* PtAgCu$_{2}$ (space group R$\bar{3}$m, No. 166), -0.8% axial strain in the [0001] direction: vdW-DF-C09 mean density of states in a window of roughly ±0.2 eV centred on E$_{F}$ 0.369 states/eV per atom
* CdZn (space group Fd$\bar{3}$m, No. 227): r2SCAN meta-GGA mean density of states in a window of roughly ±0.2 eV centred on E$_{F}$ 0.337 states/eV per atom, mean Fermi velocity ⟨v$_{F}$⟩ 15.79 10⁵ m/s
* Sc6HgAlC2 (space group P4/mmm): SCAN mean density of states in a window of roughly ±0.2 eV centred on E$_{F}$ 0.584 states/eV per atom
* Mn$_{2}$IrCoGe$_{2}$ (space group P$\bar{6}$m2, No. 187): DFT (PBEsol) mean density of states in a window of roughly ±0.2 eV centred on E$_{F}$ 0.714 states/eV per atom, electron spin polarization in an energy window around E$_{F}$ -3.92 %, highest spin magnetic moment among all atomic sites 2.637 Bohr magnetons